Simulation summary

## the Al-terminated θ-CuAl2(110) / one sheet of h-BN / Al-terminated θ-CuAl2(110) junction, listed from the bottom up, matched at 1:4:1 surface cells, strained by up to 2.2%, each crystal's close-packed rows turned from the last one's by 28° then 28°, taking the sheet's zigzag rows
r2SCAN+rVV10 results
remark: an idealized interface
area-normalized net Bader charge of the bottom CuAl2 slab: 0.2 e/nm²
net Bader charge per area of the h-BN: -0.3 e/nm²
net Bader charge per unit area of the upper CuAl2: 0.2 e/nm²

## amorphous In-Ga mixed oxide with a molar In-to-Ga ratio of 1:2, O atom (bonded to 2 In and 1 Ga at 1.86 to 2.17 Å), defect-free, quenched sample 1
HSE06 on r2SCAN geometries results
remark: such values missed their lab check; a learned potential made the glass
¹⁷O quadrupolar coupling constant C_Q: 5.13 MHz

## nickel monoaluminide (NiAl) (Pm-3m), freestanding [111]-oriented nanowire, 0.42 nm in diameter,, 6 atoms per repeat, as Al3Ni3
r2SCAN results
electronic density of states at the Fermi energy, N(E_F): 0.527 states/(eV atom)

## ferroelectric o-phase (Pca21) HfO2 (001) layer between two grounded V-terminated VN (111) contacts, 8 cation planes thick, rock-salt VN strained to fit the film, abrupt single-domain model, polarization counted from cubic fluorite
r2SCAN+rVV10 results
remark: not checked against measurements
out-of-plane polarization at the film center normalized to the bulk value: 107 %

## substrate-free HfO2 film 6 cation layers thick, cut parallel to the (001) plane of the monoclinic P21/c crystal, at -3% biaxial strain, bare
r2SCAN+rVV10 results
remark: not checked against measurements
mean nearest-neighbor cation–anion distance in cation layer 1 from the surface (two-face average): 2.033 Å
mean nearest-neighbor cation–anion distance in cation layer 2 from the surface (two-face average): 2.087 Å
mean nearest-neighbor cation–anion distance in cation layer 3 from the surface (two-face average): 2.095 Å

## *BF2 → *BF + *F over Ru(0001)
rev-vdW-DF2 results
remark: this method missed its lab check
forward barrier E_a,fwd, referenced to the adsorbed reactant: 0.71 eV

## initially bare monoclinic ZrO2(-111), after replacing 6.8 O per nm² by 2 Cl each, reaction O(surface) + 2 HCl(g) → 2 Cl(surface) + H2O(g), 1.33 nm² cell
r2SCAN+rVV10 results
remark: not checked against measurements; a rebuilt layer, which a real surface needn't reach
mean differential reaction energy over the range from zero to this coverage: -0.88 eV
mean differential reaction energy over the coverage step from 5.3 per nm² to this coverage: 0.12 eV

## the gas-phase reaction SeMe(SMe) → SeMe + SMe
CCSD(T)//PBE0-D3(BJ) results
remark: not checked against measurements
bond dissociation enthalpy at 298 K: 230.3 kJ mol⁻¹

## amorphous InGaZnO4 quenched at 3 K/ps, O vacancy (charge +1; the missing O was bonded to 1 Ga and 3 Zn; nearest metals Ga at 1.8 Å, Zn at 2.1 Å, Zn at 2.9 Å, Zn at 3.1 Å and Ga at 3.3 Å)
HSE06 on r2SCAN geometries results
remark: not checked against measurements; a learned potential made the glass; it may ionize in a larger cell; this form is never the stable one in HSE06
root-mean-square width of the entire electron spin resonance spectrum arising from indium, gallium and hydrogen hyperfine interactions: 91.5 mT
root-mean-square width of the entire electron spin resonance spectrum arising from indium, gallium and hydrogen hyperfine interactions (neglecting the nucleus that broadens it most): 8.2 mT
spin participation number divided by the number of atoms in the cell (N ≈ 170): 0.026

## gas-phase dissociation BCpCl2⁻ → BCpCl + Cl⁻
ωB97M-V//ωB97X-D3(BJ) results
remark: not checked against measurements
dissociation energy at 0 K: 2.24 eV

## amorphous In-Zn oxide (In:Zn = 1:2), Zn atom (bonded to 4 O; 3.77 Å from the defect) at interstitial H (charge -1; as H on metal; nearest metals Zn at 1.6 Å, In at 2.3 Å, In at 2.5 Å, Zn at 2.8 Å and In at 3.1 Å)
HSE06 on r2SCAN geometries results
remark: such values missed their lab check; a learned potential made the glass; the structure isn't a minimum in HSE06; usually not the lowest form at this charge; includes a lasting rearrangement of the glass
⁶⁷Zn quadrupolar coupling constant C_Q: -14.5 MHz

## protolytic elimination of CH3CHCH2 from Ni(CH2CHCH2)2 + N2H4 to form Ni(CH2CHCH2)(NH2NH) in the gas phase
PW6B95-D3(BJ)//ωB97X-D3(BJ) results
remark: the same calculation in ωB97M-V missed its lab check on transition metals' reaction enthalpies
ΔH of reaction at 298 K: 10.3 kJ mol⁻¹

## In adatom on free-standing 1H-MoSe2 monolayer with a MoSe_6 vacancy, one Mo removed with all six nearest Se
HSE06+rVV10 on r2SCAN+rVV10 geometries results
remark: the same calculation in r2SCAN+rVV10 missed its lab check; the empty opening is metastable
−ΔE_ads at the most stable site, relative to the free atom: 5.75 eV
energy of the most strongly bound site measured from the adatom state on the pristine sheet: -4.43 eV

## protolytic elimination of HI from SiH2I2 + N2H4 to form SiH2INHNH2 in the gas phase
CCSD(T)//ωB97X-D3(BJ) results
ΔH of reaction at 298 K: 11.7 kJ mol⁻¹

## the aqueous cleavage of the Si-Ge bond of Si(SiH3)2(OH)-GeH3 (a cluster model of SiGe) by F⁻, 3 further explicit waters, etchant at 1 mol/L, associative path
r2SCAN-D4/SMD//B3LYP-D4 results
remark: this method missed its lab check; the change with temperature is unreliable; rough, as its top isn't a saddle; a lower path may exist; ωB97M-V's barriers for Ge and SiGe are far above those from measured etch rates
per-bond log10 TST rate (rate in s⁻¹) for 1 M etchant at T = 80 °C: 2.2

## the gas-phase ion-pair formation e⁻ + Al(allyl)2 → Al(allyl)⁺ (rearranged) + allyl⁻ + e⁻
r2SCAN-D4//ωB97X-D3(BJ) results
remark: not checked against measurements
thermochemical threshold at 0 K: 8.48 eV